[PET-OMat-S (machine-learned potential)] TiNb2NiCu6 (P4mm, #99): energy of formation = 0.01 eV/atom
[GGA-PBEsol] Zr3IrCoNiAl3 (P-62m, #189): energy of formation = -0.74 eV/atom
[GGA-PBEsol] CdHg2Zn2S5 (C2221, #20): energy of formation = -0.51 eV/atom
[mBEEF] V2MnRu3 (P4/mmm, #123) (remark: not the ground state; doubtful: it includes the strain energy of another functional's geometry): energy of formation = -0.35 eV/atom